## Zr5TiZn4 (P4/mmm)
vdW-DF3-opt1 results
D(E) averaged from about 0.4 eV below to about 0.4 eV above EF: 0.865 states/eV per atom